## ZrO2 (zirconia) (Pca21), hydrogen in an interstitial position
r2SCAN with HSE06 band edges results
remark: a lower state may be missing
highest stable charge state: 1 e
minimum stable charge q_min: -1 e

## 4H-silicon carbide (P63mc), zinc diffusing interstitially, path: the lowest for long-range travel within one plane, charge +2
hybrid DFT (HSE06) results
remark: not checked against measurements
activation energy for migration: 1.38 eV
migration volume ΔV_m = ∂E_m/∂P: 1.1 Å3
strain derivative of the migration barrier for biaxial strain in the (001) plane (tensile positive): 102 meV/%
lowest (signed) strain coefficient of the migration energy among orientations, under uniaxial tension along [100]: 24 meV/%
largest (most positive) strain coefficient of the migration energy among orientations, under uniaxial tension along [100]: 68 meV/%

## (Zn, Hf)-codoped w-GaN with Zn on 12.5% and Hf on 12.5% of cation sites, 0 GPa, Ga36Zn6Hf6N48 quasirandom supercell, single configuration, one polar domain
hybrid DFT (HSE06) results
remark: not checked against measurements
elastic stiffness coefficient c11 (Voigt notation): 315 GPa
elastic stiffness coefficient c12 (Voigt notation): 135 GPa
elastic stiffness coefficient c13 (Voigt notation): 111 GPa
elastic stiffness coefficient c33 (Voigt notation): 289 GPa
elastic stiffness coefficient c44 (Voigt notation): 85 GPa

## sapphire (alumina), oxygen divacancy, charge -1, spin 1/2, about Ci symmetry, nucleus: O with 4 Al at 1.84 to 1.97 Å, 3.04 Å from the atom with the most spin, mean of 2 alike
r2SCAN on HSE06 geometries results
¹⁷O C_Q: 2.03 MHz
net spin within the atom's Voronoi cell: 0.014 electrons

## gas-phase ion-pair formation e⁻ + BMe(OH)2 → B(OH)2⁺ + CH3⁻ + e⁻
PBE0-D3(BJ)//ωB97X-D3(BJ) results
remark: not checked against measurements
minimum energy thermochemically required for the reaction at 0 K: 11.30 eV

## an isolated pair of neutral Ne and V atoms, lowest electronic state found, relative to the separate atoms
scalar-relativistic ωB97M-V results
remark: not checked against measurements
pair potential V(r) at r = 0.4 Å: 1002.3 eV
pair potential V(r) at r = 0.45 Å: 713.7 eV
pair potential V(r) at r = 0.5 Å: 512.2 eV
pair potential V(r) at r = 0.6 Å: 278.7 eV
pair potential V(r) at r = 0.7 Å: 164.5 eV
pair potential V(r) at r = 0.8 Å: 104.3 eV

## bare Mo(110) surface, ordered monolayer of the sulfonic acid C4H10O3S (R-SO3H → RSO3* + ½ H2, R = butyl), 4.09 molecules/nm², 2 per cell
optB88-vdW on rev-vdW-DF2 geometries results
remark: not checked against measurements
reaction energy per molecule relative to the uncoated surface and gas-phase molecules (negative = favorable): -3.00 eV

## bond cleavage in Mo(NH)Cl2* yielding MoNCl2* and H* on the Mo/N-terminated (001) facet of β-phase Mo2N
RPBE//rev-vdW-DF2 results
remark: this method puts whole depositions too far uphill
ΔE_rxn (species adsorbed separately): -0.16 eV

## Co substituting for Si at the coincidence interface of B20 CoSi(001) with Ru(0001), one antisite atom per 0.96 nm², matched at 5:15 surface cells, rotated by 11.6°, Ru strained by 2.5% and -1.4%
DFT (r2SCAN) results
remark: not checked against measurements; an idealized interface, with no sites tried inside the Ru; the host has moments that may be an artifact; the interface was relaxed in a higher electronic state
solute segregation energy to the energetically preferred site from a substitutional site in bulk CoSi (negative if bound): -0.73 eV

## amorphous In-Ga-Zn oxide (In:Ga:Zn = 5:1:6), In atom (bonded to 5 O; 3.86 Å from the defect) at an O vacancy (charge 0; the missing O was bonded to 1 In and 3 Zn; nearest metals In at 1.5 Å, Zn at 1.8 Å, Zn at 1.9 Å, Zn at 2.6 Å and Zn at 3.0 Å)
DFT (r2SCAN) results
remark: such values missed their lab check, which had only other elements; a learned potential made the glass
quadrupole coupling constant C_Q of ¹¹⁵In: 257 MHz
asymmetry parameter of the nuclear quadrupole interaction: 0.42

## SrTiO3 perovskite with 1 Ca on Ti sites and 1 oxygen vacancy per 8 f.u., stress-free P1 cell, most stable ordering found, pseudocubic frame with a ≤ b ≤ c
PBEsol on r2SCAN+rVV10 geometries results
remark: not checked against measurements
average strontium Born charge along a: 2.62 e
⟨Z*_bb⟩ of Sr: 2.47 e
average dynamical effective charge of strontium in the c direction: 2.48 e
average titanium Born charge along a: 6.02 e
⟨Z*_bb⟩ of Ti: 6.23 e
average dynamical effective charge of titanium in the c direction: 6.14 e

## NH* dissociation into H* + N* over Si-terminated IrSi(011) (axis order b < a < c)
r2SCAN+rVV10//rev-vdW-DF2 results
remark: not checked against measurements
ΔE_rxn (species adsorbed separately): 0.78 eV

## the reaction Ni(acac)2* → Ni(CH3C(O)CC(CH3)O)(acac)* + H* on Al/Ni-terminated NiAl(110) precovered with 1.2 acac per nm², 1.64 nm² cell, acac: acetylacetonate
RPBE//rev-vdW-DF2 results
remark: any barrier to entering the layer is left out
TS energy vs. gas-phase reactant: 2.69 eV

## the Σ5 (210)[001] symmetric tilt grain boundary in fcc Ir, pulled along its normal at 0 K with the lateral lattice held, 30-site bicrystal 3.9 Å across at its narrowest with boundaries 13 Å apart, 450 eV cutoff, strain counted from the clean bicrystal's length
DFT (r2SCAN) results
distance between the Ir-Ir neighbours that the load stretches most (at 0% strain): 2.80 Å
distance from the center of the largest void to the nearest nucleus at 0% strain: 2.2 angstrom

## hydroxylated (0001) surface of wurtzite ZnO with 5.6 nm⁻² bridging OH, after Cl-for-OH exchange of 5.5 nm⁻², reaction OH(surface) + HCl(g) → Cl(surface) + H2O(g), periodic surface cell, 1.08 nm² in area
rev-vdW-DF2//r2SCAN+rVV10 results
remark: not checked against measurements; the polar slab has an unscreened field
mean ΔE_rxn from zero up to this coverage: -0.89 eV
average reaction energy from 3.7 per nm² to this coverage: -0.67 eV

## Cu2O(100) model of the Cu native oxide, with 5.6 bridging OH sites per nm², reaction HfCl4 → HfCl3* + Cl* at a full inhibitor layer of aniline (bound by aniline + OH* → C6H6N* + H2O; 4.2 per nm²), less one molecule per cell,, 1.43 nm² of surface per supercell
r2SCAN+rVV10 results
atoms-in-molecules (AIM) charge of the reacting Cu atom at the transition state: 0.60 e
atoms-in-molecules (AIM) charge of the reacting O atom at the transition state: -1.26 e
atoms-in-molecules (AIM) charge of the reacting Hf atom at the transition state: 2.48 e
atoms-in-molecules (AIM) charge of the reacting Cl atom at the transition state: -0.64 e

## one N2 molecule on free-standing monolayer 1H-MoS2 with one Mo vacancy, chemisorbed
r2SCAN+rVV10 results
remark: one such state, which may not be the lowest
centre-of-mass distance to the sheet's mid-plane: 1.51 angstrom
centre-of-mass distance from the centre of the defect measured parallel to the sheet: 0.81 angstrom
acute angle between the molecule's axis and the sheet's normal: 53 degrees
net molecular charge (Bader): -0.97 e
distance between the closest pair of molecule N and sheet S atoms: 1.69 angstrom
distance between the closest pair of molecule N and sheet Mo atoms: 2.34 angstrom

## amorphous multicomponent oxide with In, Ga and Zn cations in a mole ratio of 1:2:1, Zn atom (bonded to 4 O; 3.29 Å from the defect) at an O vacancy holding one H (charge -1; as H on metal; the missing O was bonded to 1 In, 2 Ga and 1 Zn; nearest metals Zn at 1.8 Å, In at 2.2 Å, Ga at 2.4 Å, Ga at 3.1 Å and Zn at 3.4 Å)
LAK on r2SCAN geometries results
remark: such values missed their lab check; a learned potential made the glass; it may ionize in a larger cell; metals trap two of the electrons, and in HSE06 such forms are almost never as stable as charge +1
⁶⁷Zn quadrupole coupling C_Q (eQV_zz/h): 31.8 MHz

## the gas-phase abstraction IrF6 + H → IrF5 + HF
r2SCAN-D4//ωB97X-D3(BJ) results
remark: the same calculation in ωB97M-V missed its lab check on transition metals' reaction enthalpies; a ground state's spin is unsure; strong spin-orbit coupling is left out
enthalpy of reaction at 298 K: -166.2 kJ/mol

## amorphous oxide of In and Zn in the atomic ratio 1:1, In atom (bonded to 5 O and 1 H; to 6 O without the defect; 2.36 Å from the defect) at an O vacancy holding two H (charge +2; as one H on metal and a hydroxyl; the missing O was bonded to 4 In; nearest metals In at 2.0 Å, In at 2.1 Å, In at 2.4 Å, In at 2.6 Å and In at 3.5 Å)
HSE06 on r2SCAN geometries results
remark: such values missed their lab check, which had only other elements; a learned potential made the glass
quadrupole coupling constant C_Q of ¹¹⁵In: 245 MHz

## a-Ta2O5 with a surface OH coverage of 4.7 per nm², reaction MoCl5 → MoCl4* + Cl* at a full inhibitor layer of ethanol (bound by EtOH + OH* → C2H5O* + H2O; 4.7 per nm²), surface cell area 1.27 nm², p = 10 Pa
transition-state theory on r2SCAN+rVV10 results
remark: not checked against measurements; an unconfirmed saddle; in the adsorbed product the ligand only bridges to the surface; one patch of a glass that a learned potential made; the product can fall back, so it assumes a further step that takes 1 s; the slab has a lower form; with estimated vibrations
log10 of the net rate per site in s⁻¹ at 250 °C, ignoring competing reactions: -10.9
log10 of the net rate per site in s⁻¹ at 400 °C, ignoring competing reactions: -11.4
log10 of the net rate per site in s⁻¹ at 550 °C, ignoring competing reactions: -11.7

## anatase TiO2 (I41/amd), Cu on Ti's site, charge 0, spin 3/2, about C2v symmetry, nucleus: O with 2 Ti at 1.92 Å and 1 Cu at 1.97 Å, 1.97 Å from the atom with the most spin
hybrid DFT (HSE06) results
remark: a lower, rearranged state exists; the sign means little, as η is near 1
¹⁷O C_Q: -3.95 MHz
nuclear quadrupole coupling asymmetry η: 0.97

## pristine CoSi2(111) terminated by a complete Si–Co–Si triple layer, surface Si atom (bonded to 3 Co and Si, and to N of the adsorbate; 0.3 Å above the adsorbate-free surface's top heavy atom; one of 2 alike) beside reacted Ta(NMe2)5 (split into C8H24N4Ta (on Co and Si) and C2H6N (on Si)), at a coverage of 0.91/nm²
r2SCAN+rVV10 results
remark: other products may be lower
smallest bonded Si–Co distance: 2.27 angstrom
longest Si–Co bond length: 2.39 angstrom
bond distance R(Si–Si): 2.55 angstrom
substrate–adsorbate bond distance d(Si–N): 1.88 angstrom

## magnesium aluminate spinel (Fd-3m), chlorine in an interstitial position
DD-RSH-CAM results
remark: a lower state may be missing; not converged with the cell's size; the carriers may be the host's own; a charge may not be stable; the host's gap may be too wide; this method missed its lab check
(3+/+) transition level above the valence band: 1.83 eV
(3+/+) transition level below the conduction band: 7.40 eV